Computed values

Q: What does DFT-r2SCAN give for Pb2FeIrO8 (space group Cmmm, no. 65)?
A: The magnitude of the Ir quadrupole coupling constant is 402 MHz and the highest ν_NQR(Ir) is 205 MHz.

Q: What does DFT-r2SCAN give for Y2Ir3Ge (space group R-3m, no. 166)?
A: The principal EFG component Vzz at the Ir site is 22.1 ×10²¹ V/m², the EFG asymmetry parameter η at the Ir site is 0.88, the magnitude of the Ir quadrupole coupling constant is 437 MHz and the highest ν_NQR(Ir) is 245 MHz.

Q: What does r2SCAN+SOC give for In5S5Br (space group Pmn21, no. 31)?
A: The S_undoped(600 K) with DOS scattering is -41 μV K⁻¹ and the S_undoped(900 K) with DOS scattering is 5 μV K⁻¹.

Task: estimate the DFT-r2SCAN result for the 197Au Mössbauer effect in Fe3Pd12Au (space group P4/mmm, no. 123).
Answer: quadrupole splitting (QS) at the Au site 0.33 mm/s, principal EFG component Vzz at the Au site 3.10 ×10²¹ V/m² and EFG asymmetry parameter η at the Au site 0.00

Q: What does r2SCAN shifted to the HSE06 gap give for K2SrHgF8 (space group P2/m, no. 10)?
A: The α at 589 nm (direct transitions only) is 12 per μm.

Q: What does DFT-r2SCAN give for Cr5Rh6Cu (space group Immm)?
A: The energy above the convex hull is 25 meV atom⁻¹.

Task: estimate the r2SCAN+SOC result for YZnGe (space group P63/mmc, no. 194) (remark: The undoped crystal's own electrons and holes change the coefficient by 10 μV/K or more up to 10²¹ per cm³ at 300 K, up to 10²¹ at 600 K and up to 10²¹ at 900 K, and the second set's often at heavier doping and lower temperature too. Those values, of which some even have their sign reversed, hang on the overlap, and on giving electrons and holes the same relaxation time. r2SCAN can close a real gap. HSE06 gives these bands no gap).
Answer: Seebeck coefficient Sc of the undoped material at room temperature 0 μV K⁻¹, Seebeck coefficient Sc of the undoped material at 600 K 4 μV K⁻¹ and Seebeck coefficient Sc of the undoped material at 900 K 9 μV K⁻¹

Task: estimate the DFT-r2SCAN result for the 197Au Mössbauer effect in La4AuZn (space group Pnma, no. 62).
Answer: quadrupole splitting (QS) at the Au site -2.51 mm/s, principal EFG component Vzz at the Au site -23.6 ×10²¹ V/m² and EFG asymmetry parameter η at the Au site 0.15

Task: estimate the DFT-r2SCAN result for Hf2ZrFe3 (space group P4/mmm).
Answer: paramagnetic Curie–Weiss temperature 174 K, magnon bandwidth 380 meV and max. magnon speed 75 km s⁻¹

Q: What does r2SCAN+SOC give for Ba3FeSbO7 (space group I4mm)?
A: The magnetocrystalline anisotropy K is 0.014 MJ/m³ and the MAE is 0.015 meV per magnetic atom.

Task: estimate the r2SCAN+SOC result for Ni4Al (space group I4/m, no. 87).
Answer: magnetocrystalline anisotropy K -0.42 MJ/m³ and MAE -0.036 meV per magnetic atom

Task: estimate the r2SCAN+rVV10 with HSE06 band edges result for cubic lead sulfide (111)/rhombohedral zinc metagermanate (0001).
Answer: conduction band discontinuity ΔEc (positive if higher in PbS) -1.25 eV

Task: estimate the HSE06+SOC result for antimony triselenide (space group P21/m, no. 11).
Answer: thermopower S (undoped, T = 600 K) 76 μV K⁻¹ and thermopower S (undoped, T = 900 K) 53 μV K⁻¹

Task: estimate the r2SCAN+rVV10 result for Tl3Bi2SbTe6 (space group C2/m, no. 12).
Answer: principal EFG component Vzz at the Bi site -1.23 ×10²¹ V/m², EFG asymmetry parameter η at the Bi site 0.22, magnitude of the Bi quadrupole coupling constant 12.6 MHz, highest ν_NQR(Bi) 2.09 MHz, principal EFG component Vzz at the Sb site -0.58 ×10²¹ V/m² and EFG asymmetry parameter η at the Sb site 0.37

Q: What does r2SCAN with HSE06 band edges give for hafnium-site niobium in Y4Hf3O12 (space group P-1, no. 2) (2i position, fractional coordinates 0.49, 0.99, 0.75)?
A: The number of unpaired electrons (q = -2) is 1.

Q: What does r2SCAN+rVV10 give for C16H12HgN6O4 (space group P-1, no. 2)?
A: The principal EFG component Vzz at the Hg site is 14.1 ×10²¹ V/m², the EFG asymmetry parameter η at the Hg site is 0.89, the magnitude of the Hg quadrupole coupling constant is 132 MHz and the highest ν_NQR(Hg) is 74.3 MHz.

Q: What does DFT-r2SCAN give for Sc3IrCu2Al3 (space group P-62m)?
A: The principal EFG component Vzz at the Ir site is -17.8 ×10²¹ V/m² and the EFG asymmetry parameter η at the Ir site is 0.00.

Q: What does r2SCAN+SOC give for MoCoNi3 (space group Cm, no. 8)?
A: The Mo orbital moment for magnetization along [0.07 0 1] is 0.004 Bohr magnetons, the Co orbital moment for magnetization along [0.07 0 1] is 0.068 Bohr magnetons, the Mo orbital moment for magnetization along [1 0 0.91] is 0.005 Bohr magnetons and the Co orbital moment for magnetization along [1 0 0.91] is 0.072 Bohr magnetons.

Task: estimate the GW (G0W0@r2SCAN) result for Ag2In2TeSe3 (space group C2, no. 5).
Answer: calculated min. direct gap 1.07 eV, calculated band gap including spin-orbit coupling 1.00 eV and calculated smallest direct gap including spin–orbit coupling (SOC) 1.00 eV

Q: What does DFT-r2SCAN give for Ca2AgRuO6 (space group R3, no. 146)?
A: The one-dimensional rms displacement of Ag atoms at 0 K is 0.036 Å, the one-dimensional rms displacement of Ca atoms at 0 K is 0.050 Å, the one-dimensional rms displacement of Ru atoms at 0 K is 0.033 Å and the one-dimensional rms displacement of O atoms at 0 K is 0.059 Å.

Q: What does DFT-HSE06 give for BiCoF6 (space group P-1, no. 2)?
A: The magnitude of the largest F magnetic moment within atomic spheres is 0.13 Bohr magnetons.

Q: What does r2SCAN+SOC give for Ni2Pd6Au (space group C2/m, no. 12)?
A: The orbital magnetic moment of nickel with spins along the b axis is 0.072 Bohr magnetons, the Ni orbital moment for magnetization along [0.01 0 1] is 0.071 Bohr magnetons and the Au orbital moment for magnetization along [0.01 0 1] is 0.017 Bohr magnetons.

Q: What does DFT-HSE06 give for the nitrogen vacancy in YSc2N3 (space group P-3m1, no. 164) (Wyckoff position 1b at (0, 0, 0.5))?
A: The triple donor level (+2/+3) above Ev is 0.10 eV and the triple donor level (+2/+3) below Ec is 0.81 eV.

Task: estimate the DFT-r2SCAN result for RbAuF6 (space group R-3, no. 148).
Answer: magnitude of the Au quadrupole coupling constant 6.40 MHz and highest ν_NQR(Au) 3.20 MHz

Task: estimate the r2SCAN+rVV10 and r2SCAN result for Ba3Sn2S7 (space group P21/c).
Answer: Fröhlich polaron coupling constant for holes 4.31 and hole-polaron binding energy Eb 108 meV

Q: What does DFT-r2SCAN give for Ca2Ir2Sb (space group C2/c)?
A: The principal EFG component Vzz at the Ir site is -22.3 ×10²¹ V/m² and the EFG asymmetry parameter η at the Ir site is 0.67.

Task: estimate the r2SCAN+SOC result for BiCmV2O8 (space group I-4m2, no. 119).
Answer: magnetocrystalline anisotropy K 1.53 MJ/m³ and MAE 1.6 meV per magnetic atom

Q: What does r2SCAN+SOC give for ZrMn2CP (space group Cmcm, no. 63)?
A: The orbital magnetic moment of manganese with spins along the a axis is 0.011 Bohr magnetons and the orbital magnetic moment of manganese with spins along the b axis is 0.018 Bohr magnetons.

Task: estimate the DFT-r2SCAN result for Mg5Pt6Au (space group Immm).
Answer: principal EFG component Vzz at the Au site -10.7 ×10²¹ V/m², EFG asymmetry parameter η at the Au site 0.18, magnitude of the Au quadrupole coupling constant 142 MHz and highest ν_NQR(Au) 71.3 MHz

Task: estimate the HSE06+SOC result for p-type transport in SrCu2O4 (space group I41/a, no. 88) (remark: The holes are so heavy that they may hop rather than move in bands, which the calculation assumes).
Answer: maximum S²σ/τ at room temperature 25 ×10¹⁰ W/(m K² s), maximum S²σ/τ at 600 K 27 ×10¹⁰ W/(m K² s) and maximum S²σ/τ at 900 K 26 ×10¹⁰ W/(m K² s)

Task: estimate the DFT-r2SCAN result for KLiBiF6 (space group P-31c, no. 163).
Answer: DOS effective mass md* of the conduction band 6.3 m₀, NC (300 K) 4e+20 cm⁻³ and mh* 13 m₀

Task: estimate the DFT-HSE06 result for yttrium-site tantalum in glassy Y–O (40 at.% Y and 60 at.% O) (site average) (remark: this method failed its lab check; a learned potential made the glass).
Answer: acceptor level (−1/0) below Ec 0.50 eV